DFT results

| compound | system | method | remark | infrared intensity (per cell, field normal to the surface) [km/mol] |
|---|---|---|---|---|
| α-cristobalite SiO2(101) surface with 4.9 single silanol groups per nm² | band of the O-H stretch of hydrogen-bonded OH bonded to Si (one mode per cell) at the reacting site after the step O-Mo(NMe2)3* → O-MoH(NMe2)2* + MeN=CH2 (earlier: Mo(NMe2)4 binds at O-H and loses NMe2 as HNMe2), lateral cell size 1.6 nm² | r²SCAN+rVV10 | not checked against measurements; the product may have lower forms | 240 |